Computed values

β-Ga2O3 (C2/m) with Nb on 1.67% of the Ga sites (6.3×10²⁰ cm⁻³), periodic array of neutral dopants, site beside 6 O, at the undoped r2SCAN lattice, site symmetry m, no spin-orbit coupling by r²SCAN (remark: not checked against measurements; dopant states pin the Fermi level, so the carrier count is an estimate) => first moment of the lowest majority-spin Nb d conduction-band level above the VBM 3.80 eV, bottom of the lowest Nb d level in the majority-spin channel of the conduction band, relative to the valence band maximum 3.79 eV, top of the lowest spin-majority Nb d-derived band in the CB, measured from the VBM 3.80 eV, occupancy of the lowest majority-spin Nb d resonance in the conduction band 7 %, Nb site-projected fraction of the lowest majority-channel Nb d-like CB state 76 %
sinoite (Si<sub>2</sub>N<sub>2</sub>O), nitrogen–aluminum defect pair (N<sub>O</sub>–Al<sub>Si</sub>), charge 0, spin 1, about C1 symmetry, nucleus: Al with 4 N at 1.78 to 1.88 Å, part of the defect, 1.88 Å from the atom with the most spin by r²SCAN on HSE06 geometries (remark: the isotropic part lacks core polarization) => isotropic ²⁷Al HFCC -22.1 MHz, ²⁷Al dipolar hyperfine coupling b (A<sub>∥</sub> = a<sub>iso</sub> + 2b) 0.81 MHz
individual Ti atom on the (211) surface of Mo by r²SCAN+rVV10 (remark: this method missed its lab check on metal adatoms; the slab's magnetism may be an artefact) => energy change on adsorbing an isolated atom on the surface (negative if bound) -5.146 eV
hydrogen-passivated germanium (110) surface outside the reaction site, reaction I* + H* → HI(g) (recombinative desorption) at two top atoms that face each other across a trough (Ge-I and Ge-H), 1.36 nm² cell by rev-vdW-DF2//r²SCAN+rVV10 (remark: r2SCAN+rVV10 missed its lab check on barriers; no saddle was found) => energy barrier 2.41 eV
pseudomorphic Al<sub>0.25</sub>Ga<sub>0.75</sub>N/GaN(0001), Ga atom (bonded to 3 N at 1.88 to 1.89 Å and 1 F at 2.19 Å; bonded to the added F; 0.9 Å into the GaN from the interface at the Ga face (0001) of GaN) at an N vacancy with added F (charge +2; 1.6 Å into the GaN from the interface at the Ga face (0001) of GaN) in a stack by r²SCAN ΔSCF on HSE06 geometries (remark: atoms' shifts narrowly missed their lab check; one small model of the interface; the alloy is an ordered stand-in) => ΔBE(Ga 2p) vs. the interior average of defect-free GaN 1.60 eV
4H-SiC, titanium substitutional on carbon, 4H polytype, hexagonal (h) C site, charge +1, 1 unpaired electron, Ti relaxed off the site, like an interstitial beside a vacancy, no free-carrier scattering, averaged over directions by HSE06 (partly with r²SCAN force constants) + T-matrix and Boltzmann transport (remark: the same calculation in r2SCAN missed its lab check on dopants that give free carriers; the defect's scattering is probably a little low; leaves out scattering by the defect's spin or reorientation; rough, as it's largely extrapolated to long waves; from a small supercell, whose images affect the defect strongly) => phonon thermal conductivity at 300 K and a defect density of 1 × 10²¹ cm⁻³ 68.1 W/m-K
amorphous 1:2:1 indium-gallium-zinc oxide, Ga atom (bonded to 4 O; 3.07 Å from the defect) at interstitial H (charge -1; as H on metal; nearest metals Zn at 1.6 Å, Ga at 1.9 Å, Ga at 3.0 Å, Ga at 3.1 Å and Ga at 3.2 Å) by HSE06 on r²SCAN geometries (remark: such values missed their lab check; a learned potential made the glass; usually not the lowest form at this charge) => gallium-71 quadrupolar coupling C_Q 23.5 MHz
rs-Al<sub>0.67</sub>Sc<sub>0.33</sub>N doped with 2.08 cation% Si and 2.08 anion% C, stress-free, one quasi-random Al31Sc16SiCN47 cell by DFT-LDA (remark: not checked against measurements) => a-axis length 4.177 Å
clean AlN(10-10) surface, ordered monolayer of the alcohol C18H38O (R-OH → RO* + H*, R = octadecyl, H* on a surface anion) by optB88-vdW on rev-vdW-DF2 geometries (remark: this kind of calculation missed its lab check) => most favourable monolayer density in terms of energy per molecule (of 2.59, 3.24 and 4.32) 4.32 molecules/nm²
H loss from adsorbed AlH(CH<sub>3</sub>)<sub>2</sub> to give Al(CH<sub>3</sub>)<sub>2</sub>* and H* on the Al/Co termination of CoAl(110) after preadsorption of 6.6 Cl atoms nm⁻², 0.91 nm² cell by RPBE//rev-vdW-DF2 (remark: this method puts whole depositions too far uphill) => reaction energy with each species adsorbed separately -0.65 eV
CdTe (space group F-43m) doped with 2.3×10²⁰ cm⁻³ N occupying 1.56% of the Te sublattice, periodic array of neutral dopants, at the undoped r2SCAN+rVV10 lattice, no spin-orbit coupling by LAK on r²SCAN geometries (remark: not checked against measurements) => Fermi energy below the valence band edge for jellium doping of the pure host to the same hole density 0.080 eV
decomposition of SiH<sub>3</sub>N(CH<sub>3</sub>)<sub>2</sub>* to SiH<sub>2</sub>N(CH<sub>3</sub>)<sub>2</sub>* + H* over silicon-terminated tetragonal WSi<sub>2</sub>(112) with preadsorbed fluorine (14.5 atoms/nm²), 1.24 nm² cell by harmonic transition-state theory on rev-vdW-DF2 (remark: this method missed its lab check on clean surfaces' barriers; the surface itself rearranges; the layer rearranges into a higher form than its reference, and a lower one may exist; the layer has a lower arrangement that the search missed; may include a further rebuilding of the surface; may be too fast, as any rise to the separated fragments isn't counted) => base-10 logarithm of the forward reaction rate constant in s⁻¹ at 200 °C 3.1, base-10 logarithm of the forward reaction rate constant in s⁻¹ at 300 °C 4.8, base-10 logarithm of the forward reaction rate constant in s⁻¹ at 400 °C 6.0
reaction Al(CH<sub>3</sub>)<sub>3</sub>* → Al(CH<sub>3</sub>)<sub>2</sub>* + CH<sub>3</sub>* on Al-terminated RuAl(100) whose surface already holds 1.9 PF<sub>3</sub> per nm², 1.07 nm² cell by harmonic transition-state theory on r²SCAN+rVV10//rev-vdW-DF2 (remark: the same calculation in rev-vdW-DF2 missed its lab check on clean surfaces' barriers) => base-10 logarithm of the per-site reverse rate constant in s⁻¹ at 300 °C and unit coverages 9.2, log10 of the reactive sticking coefficient at 300 °C, neglecting site blocking by the layer 0.0
zinc-blende GaAs, platinum substitutional on gallium, charge 0, spin 3/2, about Td symmetry, nucleus: Ga with 4 As at 2.45 to 2.46 Å, 3.99 Å from the atom with the most spin, mean of 12 alike by HSE (remark: the ground state is unsure; the isotropic part lacks core polarization) => ⁶⁹Ga A-tensor eigenvalue of least magnitude 14.3 MHz, intermediate-magnitude principal value of the ⁶⁹Ga hyperfine tensor 14.9 MHz, ⁶⁹Ga principal hyperfine coupling constant (largest in magnitude) 21.3 MHz
monoclinic HfO<sub>2</sub> in P2<sub>1</sub>/c, scandium–lanthanum defect pair (Sc<sub>Hf</sub>–La<sub>Hf</sub>), charge -1, spin 1/2, about C1 symmetry, nucleus: O with 1 Sc at 2.04 Å, 1 Hf at 2.07 Å, 1 O at 2.11 Å and 1 La at 2.35 Å, with the most spin by HSE (remark: this charge is never the stable one) => p-projected spin magnetization within the atom's PAW sphere 0.426 electrons
CH<sub>4</sub> on copper (100) covered by half a monolayer of Cl in fourfold hollow sites (c(2×2) overlayer), coverage 0.99 per nm², intact by vdW-DF2 (remark: not checked against measurements) => E<sub>slab</sub>+ads − E<sub>slab</sub> − E<sub>ads</sub>,free -0.14 eV